formula, space group, case, method, work function [eV]
tetragonal Ni12P5, -, "(100) slab, Ni termination above P", DFT-r2SCAN, 4.81
MoZn6, Fm-3m, "(100) surface, ending in 4 Zn over MoZn2", DFT-r2SCAN, 3.76
HfTiP, P-62m, "(10-10) surface, ending in Hf over P", DFT-r2SCAN, 3.91
orthorhombic intermetallic Ca2In, Pnma, "(101) slab, Ca termination above In and Ca", DFT-r2SCAN, 2.96
LaRu4Sb12, Im-3, "(211) surface, ending in Sb over LaRu (out of LaRu2) and Sb", DFT-r2SCAN, 4.25
Ti4GeC3, P63/mmc, "(0001) surface, ending in Ge over Ti", DFT-r2SCAN, 5.56
orthorhombic tantalum niobium boride TaNbB, Cmcm, "(010) slab, Ta termination above Ta", DFT-r2SCAN, 3.95
Au2Al2Sn, P63/mmc, "(10-11) surface, ending in Au over Al", DFT-r2SCAN, 4.29